DFT results

| Formula | Space group | Functional | Result |
|---|---|---|---|
| orthorhombic As1 Sc3 Se2 | Immm | r²SCAN | ħω_p (intraband, unscreened) 4.66 eV; smallest eigenvalue of the unscreened plasma frequency tensor 3.87 eV; lowest-energy plasmon 18.08 eV; solar energy absorption of an opaque layer 54 %; VLT (10 nm film) 68 %; hyperbolic spectral bandwidth Δ(ħω) 0.00 eV |
| tetragonal Ir5 Mo1 V4 | P4/mmm | r²SCAN | ħω_p (intraband, unscreened) 6.20 eV; smallest eigenvalue of the unscreened plasma frequency tensor 5.26 eV; lowest-energy plasmon 12.74 eV; solar energy absorption of an opaque layer 36 %; VLT (10 nm film) 11 %; hyperbolic spectral bandwidth Δ(ħω) 0.00 eV |
| La4IrZn | F-43m | r²SCAN | ħω_p (intraband, unscreened) 1.42 eV; lowest-energy plasmon 10.70 eV; negative of the ratio of the real to the imaginary part of the permittivity at 633 nm 0.63; solar energy absorption of an opaque layer 34 %; VLT (10 nm film) 26 %; mean ε2 over 800–2500 nm (interband only, no Drude term) 61 |
| Y2CoRuSi2 | P-4m2 | r²SCAN | ħω_p (intraband, unscreened) 3.24 eV; smallest eigenvalue of the unscreened plasma frequency tensor 3.13 eV; lowest-energy plasmon 16.97 eV; solar energy absorption of an opaque layer 47 %; VLT (10 nm film) 30 %; hyperbolic spectral bandwidth Δ(ħω) 0.00 eV |
| trigonal Ga1 In2 La3 | P-3m1 | r²SCAN | ħω_p (intraband, unscreened) 3.27 eV; lowest-energy plasmon 11.82 eV; negative of the ratio of the real to the imaginary part of the permittivity at 633 nm 0.10; solar energy absorption of an opaque layer 38 %; VLT (10 nm film) 20 %; hyperbolic spectral bandwidth Δ(ħω) 0.00 eV |
| tetragonal Ba1 Ge4 Ru4 | I4/m | r²SCAN | ħω_p (intraband, unscreened) 3.39 eV; lowest-energy plasmon 13.78 eV; solar energy absorption of an opaque layer 47 %; VLT (10 nm film) 26 %; hyperbolic spectral bandwidth Δ(ħω) 0.00 eV; mean ε2 over 800–2500 nm (interband only, no Drude term) 30 |
| V6CrNi | Cmmm | r²SCAN | ħω_p (intraband, unscreened) 4.07 eV; smallest eigenvalue of the unscreened plasma frequency tensor 3.42 eV; lowest-energy plasmon 10.78 eV; negative of the ratio of the real to the imaginary part of the permittivity at 633 nm 0.22; solar energy absorption of an opaque layer 33 %; VLT (10 nm film) 17 % |
| SrMg4Ir2 | P42/mnm | r²SCAN | ħω_p (intraband, unscreened) 4.01 eV; lowest-energy plasmon 8.08 eV; negative of the ratio of the real to the imaginary part of the permittivity at 633 nm 0.19; solar energy absorption of an opaque layer 40 %; VLT (10 nm film) 25 %; hyperbolic spectral bandwidth Δ(ħω) 0.00 eV |